Computed values

Calculations on tantalum at the [1$\bar{1}$0] tilt Σ3 (111) symmetric coincidence-site-lattice grain boundary in BCC Mo (one solute atom per 0.69 nm²) with DFT-r2SCAN (remark: only its sign was checked against measurements) yield a Δ(2γ_int) per solute atom in the Rice-Wang model, solute at its most stable site on either fracture surface (negative = embrittling) of -0.09 eV and a change in ideal work of separation per area, solute in its most stable free-surface site on either side of -0.02 J m⁻².

With RPBE, we obtain for fcc Cu Σ9 (221)[1$\bar{1}$0] symmetrical tilt grain boundary with O impurity (one solute atom per 0.77 nm²) (remark: only its sign in r2SCAN was checked against measurements) a Δ(2γ_int) per solute atom in the Rice-Wang model, solute at its most stable site on either fracture surface (negative = embrittling) of -1.31 eV.